Simulation summary

substitutional F at a top-layer Si site of the Si-terminated tetragonal MoSi2(112) surface, off-site relaxation of F by r2SCAN+rVV10 on rescaled rev-vdW-DF2 geometries (remark: the same calculation in rev-vdW-DF2 missed its lab check on pure metals) => reaction energy for substituting F for Si, consuming HF(g) and yielding ½ H2(g) and Si(s) -0.22 eV, energy of segregation from the corresponding site 4.4 Å deep to this site (negative if favorable) -3.69 eV